DFT results

When La3CoGa3Ge2 (space group P-62m) is calculated with r2SCAN, the avg. Bader vol. (La) is 22.5 Å^3, the avg. Bader vol. (Co) is 16.9 Å^3, the avg. Bader vol. (Ga) is 20.3 Å^3 and the avg. Bader vol. (Ge) is 26.9 Å^3. When PbOsF7 (space group P-1) is calculated with r2SCAN+rVV10, the avg. Bader vol. (Pb) is 20.8 Å^3, the avg. Bader vol. (Os) is 10.2 Å^3 and the avg. Bader vol. (F) is 12.7 Å^3. We ran r2SCAN on Sc5PdAg4 (space group P4/mmm) and found that its avg. Bader vol. (Sc) is 11.9 Å^3, its avg. Bader vol. (Pd) is 26.4 Å^3 and its avg. Bader vol. (Ag) is 27.3 Å^3. We ran r2SCAN on BaRuSn4 (space group I4/mcm) and found that its avg. Bader vol. (Ba) is 31.1 Å^3, its avg. Bader vol. (Ru) is 20.9 Å^3 and its avg. Bader vol. (Sn) is 29.9 Å^3. When Ra2FePuO6 (space group Fm-3m) is calculated with r2SCAN+U, the avg. Bader vol. (Ra) is 24.6 Å^3, the avg. Bader vol. (Fe) is 7.8 Å^3, the avg. Bader vol. (Pu) is 14.3 Å^3 and the avg. Bader vol. (O) is 13.2 Å^3. We ran r2SCAN on Na2NpTaN4 (space group P2/m) and found that its avg. Bader vol. (Na) is 8.4 Å^3, its avg. Bader vol. (Np) is 15.7 Å^3, its avg. Bader vol. (Ta) is 10.5 Å^3 and its avg. Bader vol. (N) is 15.7 Å^3. We ran r2SCAN on La4O4Te3 (space group Amm2) and found that its avg. Bader vol. (La) is 20.5 Å^3, its avg. Bader vol. (O) is 15.1 Å^3 and its avg. Bader vol. (Te) is 38.8 Å^3. We ran r2SCAN+rVV10 on Ba3V2Se8 (space group R-3m) and found that its avg. Bader vol. (Ba) is 27.9 Å^3, its avg. Bader vol. (V) is 10.6 Å^3 and its avg. Bader vol. (Se) is 34.5 Å^3. We ran r2SCAN on Sr2IrIn2 (space group C2/m) and found that its avg. Bader vol. (Sr) is 21.5 Å^3, its avg. Bader vol. (Ir) is 32.9 Å^3 and its avg. Bader vol. (In) is 34.4 Å^3. When ZrRh2Zn (space group Fm-3m) is calculated with r2SCAN, the avg. Bader vol. (Zr) is 12.2 Å^3, the avg. Bader vol. (Rh) is 18.5 Å^3 and the avg. Bader vol. (Zn) is 12.2 Å^3. When HoRh3Si2 (space group P6/mmm) is calculated with r2SCAN, the avg. Bader vol. (Ho) is 15.9 Å^3, the avg. Bader vol. (Rh) is 18.5 Å^3 and the avg. Bader vol. (Si) is 11.5 Å^3. When Sr4PtN (space group C2/c) is calculated with r2SCAN, the avg. Bader vol. (Sr) is 25.6 Å^3, the avg. Bader vol. (Pt) is 54.1 Å^3 and the avg. Bader vol. (N) is 24.5 Å^3. We ran r2SCAN+rVV10 on Na2LiLaI6 (space group R3) and found that its avg. Bader vol. (Na) is 10.1 Å^3, its avg. Bader vol. (Li) is 4.4 Å^3, its avg. Bader vol. (La) is 23.0 Å^3 and its avg. Bader vol. (I) is 54.3 Å^3. When La4BiSeS2 (space group P2/m) is calculated with r2SCAN+rVV10, the avg. Bader vol. (La) is 23.6 Å^3, the avg. Bader vol. (Bi) is 42.4 Å^3, the avg. Bader vol. (Se) is 34.1 Å^3 and the avg. Bader vol. (S) is 29.1 Å^3. We ran r2SCAN on thoreaulite (SnTa2O6) and found that its avg. Bader vol. (Sn) is 20.4 Å^3, its avg. Bader vol. (Ta) is 9.2 Å^3 and its avg. Bader vol. (O) is 13.0 Å^3. We ran r2SCAN+rVV10 on C8H10CuNS (space group R3) and found that its avg. Bader vol. (N) is 8.9 Å^3, its avg. Bader vol. (H) is 6.7 Å^3, its avg. Bader vol. (Cu) is 15.9 Å^3, its avg. Bader vol. (C) is 10.3 Å^3 and its avg. Bader vol. (S) is 26.6 Å^3. We ran r2SCAN on La6PdAu2 (space group P2_1/c) and found that its avg. Bader vol. (La) is 30.9 Å^3, its avg. Bader vol. (Pd) is 30.6 Å^3 and its avg. Bader vol. (Au) is 38.0 Å^3. We ran r2SCAN on CaYZn2 (space group P4/mmm) and found that its avg. Bader vol. (Ca) is 14.6 Å^3, its avg. Bader vol. (Y) is 18.4 Å^3 and its avg. Bader vol. (Zn) is 30.0 Å^3. When Cs2TlP (space group Imm2) is calculated with r2SCAN+rVV10, the avg. Bader vol. (Cs) is 42.5 Å^3, the avg. Bader vol. (Tl) is 45.8 Å^3 and the avg. Bader vol. (P) is 37.2 Å^3. When CaAu2InAl (space group P4/nmm) is calculated with r2SCAN, the avg. Bader vol. (Ca) is 14.8 Å^3, the avg. Bader vol. (Au) is 31.6 Å^3, the avg. Bader vol. (In) is 22.4 Å^3 and the avg. Bader vol. (Al) is 8.4 Å^3. When PdAg2Al6 (space group Immm) is calculated with r2SCAN, the avg. Bader vol. (Pd) is 35.0 Å^3, the avg. Bader vol. (Ag) is 32.6 Å^3 and the avg. Bader vol. (Al) is 10.3 Å^3. We ran r2SCAN+U on Ce2I3Cl3 (space group P-6) and found that its avg. Bader vol. (Ce) is 20.6 Å^3, its avg. Bader vol. (I) is 43.0 Å^3 and its avg. Bader vol. (Cl) is 27.1 Å^3. We ran r2SCAN on ScHf2Rh5 (space group Pbam) and found that its avg. Bader vol. (Sc) is 9.4 Å^3, its avg. Bader vol. (Hf) is 12.5 Å^3 and its avg. Bader vol. (Rh) is 18.5 Å^3. When CsRb2SiF7 (space group P4/mbm) is calculated with r2SCAN, the avg. Bader vol. (Cs) is 33.5 Å^3, the avg. Bader vol. (Rb) is 24.8 Å^3, the avg. Bader vol. (Si) is 2.3 Å^3 and the avg. Bader vol. (F) is 14.8 Å^3.